WN (tungsten nitride) [Pm-3m], Ge-for-W substitution
functional: RPBE on r²SCAN geometries
remark: not checked against measurements
solution energy (against bulk Ge and bulk W): 3.84 eV

NbSi2 (niobium silicide) [P6222], one H atom captured by the Si monovacancy, H coordinated by 1 Si and 1 Nb, vacancy formation energy included, H referenced to H2 gas and removed Si to elemental Si
functional: PBEsol on rescaled r²SCAN geometries
remark: not checked against measurements
solution energy (without zero-point energy): 2.52 eV
solution energy (with zero-point energy from r2SCAN): 2.57 eV

RuTi intermetallic [Pm-3m], Ni-for-Ru substitution, rich limits from the elemental reference phases or the onset of spontaneous vacancy formation, neglecting secondary compound phases
functional: DFT-r2SCAN
remark: not checked against measurements
solution energy (Ru-rich, Ni from bulk Ni): 1.18 eV
solution energy (Ti-rich, Ni from bulk Ni): -0.52 eV

Ta4N5 (tantalum nitride) [I4/m], La-for-Ta substitution, rich limits from the elemental reference phases or the onset of spontaneous vacancy formation, neglecting secondary compound phases
functional: DFT-r2SCAN
remark: not checked against measurements
solution energy (Ta-rich, La from bulk La): 2.47 eV
solution energy (N-rich, La from bulk La): 0.51 eV

an extra Mo atom in amorphous La2Si2O7, charge +2, Fermi level at mid-gap, mean over cells' lowest sites
functional: r²SCAN+rVV10 on r²SCAN geometries
remark: not checked against measurements; a learned potential made the glass
solution energy (against bulk Mo): 1.34 eV
solution energy (against a free Mo atom): -4.64 eV

Mo2C [Pbcn], Rh on Mo's site, rich limits set by the pure elements or spontaneous vacancies, ignoring other compounds
functional: RPBE on r²SCAN geometries
remark: not checked against measurements
solution energy (Mo-rich, Rh from bulk Rh): 0.91 eV
solution energy (C-rich, Rh from bulk Rh): 0.64 eV

Ta2AlC [P63/mmc], Mo on Ta's site
functional: PBEsol on r²SCAN geometries
remark: not checked against measurements
solution energy (against bulk Mo and bulk Ta): 0.76 eV

MoP (molybdenum phosphide) [P-6m2], Zn-for-Mo substitution
functional: DFT-r2SCAN
remark: not checked against measurements
solution energy (against bulk Zn and bulk Mo): 2.84 eV

interstitially incorporated Ge in amorphous TiO2, defect charge +2, E_F at mid-gap, mean over cells (lowest-energy site in each)
functional: DD-PBE0 on r²SCAN geometries
remark: not checked against measurements; a learned potential made the glass
solution energy (against a free Ge atom): -5.27 eV

RhSi (rhodium silicide) [Pnma], Co interstitial
functional: optB86b-vdW on r²SCAN geometries
remark: not checked against measurements
solution energy (against bulk Co): 1.50 eV

AuAl2 intermetallic [Fm-3m], Be-for-Au substitution, rich limits from the elemental reference phases or the onset of spontaneous vacancy formation, neglecting secondary compound phases
functional: PBEsol on r²SCAN geometries
remark: not checked against measurements
solution energy (Au-rich, Be from bulk Be): 1.78 eV
solution energy (Al-rich, Be from bulk Be): 0.42 eV

TiSi [Pnma], K on Si's site, rich limits set by the pure elements or spontaneous vacancies, ignoring other compounds
functional: DFT-r2SCAN
remark: not checked against measurements
solution energy (Ti-rich, K from bulk K): 5.24 eV
solution energy (Si-rich, K from bulk K): 6.85 eV

HfB2 (hafnium boride) [P6/mmm], Re-for-Hf substitution
functional: optB86b-vdW on r²SCAN geometries
remark: not checked against measurements; may not be converged with the cell's size
solution energy (against bulk Re and bulk Hf): 4.02 eV

TiB2 [P6/mmm], C trapped at a vacancy of B, C next to 3 B, including the vacancy's formation, C taken from CH4 with release of H2, removed B referred to the pure element
functional: DFT-r2SCAN
remark: not checked against measurements
solution energy (without zero-point energy): 2.85 eV
solution energy (with zero-point energy): 2.29 eV

V2AlC (vanadium aluminum carbide) [P63/mmc], Be interstitial
functional: PBEsol on r²SCAN geometries
remark: not checked against measurements
solution energy (against bulk Be): 1.92 eV

PtAl2 intermetallic [Fm-3m], S interstitial, energetically preferred kick-out site, S on the Pt site with the Pt atom pushed off-lattice, S coordinated by 8 Al, S2 molecule as S source
functional: DFT-r2SCAN
remark: not checked against measurements; the lowest interstitial has a host atom off its site, which may take a high barrier to reach; in the undisturbed crystal it would dissolve less, bind to vacancies much more strongly and perhaps move faster
solution energy (without zero-point energy): -0.78 eV
solution energy (with zero-point energy): -0.77 eV

Ti5Si3 (titanium silicide) [P63/mcm], one F atom captured by the Si monovacancy, F neighboring 3 Ti, incl. Si vacancy formation, μ_F from HF with H2 as product, μ_Si from pure Si
functional: RPBE on rescaled r²SCAN geometries
remark: not checked against measurements
solution energy (without zero-point energy): 2.76 eV
solution energy (with zero-point energy from r2SCAN): 2.69 eV

an extra Rh atom in amorphous Si4O5N2, charge +1, Fermi level at mid-gap, mean over cells' lowest sites
functional: DFT-r2SCAN
remark: not checked against measurements; a learned potential made the glass
solution energy (against bulk Rh): 2.85 eV
solution energy (against a free Rh atom): -2.55 eV

W2C (tungsten carbide) [P-31m], Sn interstitial
functional: optB86b-vdW on r²SCAN geometries
remark: not checked against measurements; a lower, disordered structure isn't counted
solution energy (against bulk Sn): 7.85 eV

IrSi (iridium silicide) [Pnma], Cd interstitial
functional: PBEsol on r²SCAN geometries
remark: not checked against measurements; it pushes an atom of Ir off its site
solution energy (against bulk Cd): 3.55 eV

TiSi2 (titanium silicide) [Cmcm], W-for-Ti substitution
functional: optB86b-vdW on r²SCAN geometries
remark: not checked against measurements
solution energy (against bulk W and bulk Ti): 1.85 eV

interstitially incorporated Ni in amorphous LaAlO3, net charge 0, mean of per-cell minimum-energy sites
functional: PBEsol on r²SCAN geometries
remark: not checked against measurements; a learned potential made the glass
solution energy (against bulk Ni): 1.53 eV
solution energy (against a free Ni atom): -3.93 eV

a-MgAl2O4, one He atom, guest in the most stable position of one cell, its centre 2.48 Å from the nearest atom of the empty glass, nearest guest–host pair He–O at 2.54 Å
functional: r²SCAN+rVV10
remark: not checked against measurements; a learned potential made the glass
solution energy (from the free gas, negative if bound): 0.18 eV
zero-point correction to the solution energy: 0.05 eV

NiSi (nickel silicide) [Pnma], Os-for-Si substitution, rich limits from the elemental reference phases or the onset of spontaneous vacancy formation, neglecting secondary compound phases
functional: DFT-r2SCAN
remark: not checked against measurements
solution energy (Ni-rich, Os from bulk Os): 2.20 eV
solution energy (Si-rich, Os from bulk Os): 3.15 eV